Computed values

TiAl3-type Pd₃In (I4/mmm) / DFT (PBEsol) / D(E) averaged from about 0.2 eV below to about 0.2 eV above EF: 0.442 states/eV per atom / mean magnitude of the group velocity on the Fermi surface: 5.914 10⁵ m/s
V₆SnPb (Pm3̄) / DFT (r2SCAN) (remark: doubtful: the cells may be in different spin or electronic states, so their differences needn't come from the stated change) / D(E) averaged from about 0.2 eV below to about 0.2 eV above EF: 1.389 states/eV per atom / GH: 22.91 GPa / VRH Young's modulus: 65.80 GPa / second-order elastic constant C11: 273.9 GPa / second-order elastic constant C12: 119.5 GPa / second-order elastic constant C44: 6.87 GPa
InS (Pm-3m) / DFT (r2SCAN) / D(E) averaged from about 0.2 eV below to about 0.2 eV above EF: 0.231 states/eV per atom / mean magnitude of the group velocity on the Fermi surface: 11.34 10⁵ m/s
Gd₂MnIr₄As₃ (P4̄m2) / DFT (r2SCAN) / D(E) averaged from about 0.2 eV below to about 0.2 eV above EF: 0.433 states/eV per atom / spin polarisation near the Fermi level: -20.68 % / GH: 63.13 GPa / VRH Young's modulus: 168.5 GPa / second-order elastic constant C11: 245.9 GPa / second-order elastic constant C12: 127.4 GPa
InGa₂Se₄ (P4̄2m), ε_biax = +1.2% in the (100) plane / DFT (LDA) / D(E) averaged from about 0.2 eV below to about 0.2 eV above EF: 0.319 states/eV per atom
UFe3B2 (P6/mmm), +3% biaxial strain in the (0001) plane / DFT (r2SCAN) / D(E) averaged from about 0.2 eV below to about 0.2 eV above EF: 0.590 states/eV per atom / strain energy Es: 32.11 meV/atom / ⟨σ∥⟩ (tension positive): 15.39 GPa
Mg₂CoAl (P6₃/mmc) / DFT (LDA) / D(E) averaged from about 0.2 eV below to about 0.2 eV above EF: 0.763 states/eV per atom
Nb₂Co₃Al (P4/mmm), ε_biax = +4.5% in the (110) plane / DFT (PBEsol) / D(E) averaged from about 0.2 eV below to about 0.2 eV above EF: 0.916 states/eV per atom / strain energy Es: 35.87 meV/atom / ⟨σ∥⟩ (tension positive): 9.182 GPa